Calculated properties

IrRhO₄ [Cmmm] by DFT (r2SCAN) => Curie Weiss temperature 20 K
Fe3(PO4)2·8H2O [C2/m] by r²SCAN+U+rVV10 => Curie Weiss temperature -16 K
Fe₂O(SO₄)₂·7H₂O [P1̄] by r²SCAN+U+rVV10 => Curie Weiss temperature -482 K
Ti₃MnSr₄O₁₂ [Im3̄m] by r²SCAN+U => Curie Weiss temperature -18 K
NbFeTe₃ [P2₁/m] by DFT (r2SCAN) (remark: With all its spins parallel, the crystal lies 82 meV per spin above this order in r2SCAN+rVV10, which is far less than in the model. So its spins don't follow the model, and none of these values can be relied on) => Curie Weiss temperature -1090 K
Sr2Cr2O7 [C2/m] by r²SCAN+U => Curie Weiss temperature 281 K
GdLiSe₂ [R3̄m] by DFT (r2SCAN) => Curie Weiss temperature -9.4 K
InMnNaF₆ [P4₂nm] by r²SCAN+U => Curie Weiss temperature -1.6 K
iron(III) oxyfluoride [Pmn2₁] by DFT (r2SCAN) => Curie Weiss temperature -1460 K
SnCoAc₂O₆ [C2/m] by r²SCAN+U => Curie Weiss temperature -46 K
MoZnTlF₆ [Imma] by r²SCAN+U => Curie Weiss temperature -3.3 K
FeMn₂I₆ [C2/m] by r²SCAN+U+rVV10 => Curie Weiss temperature -4.0 K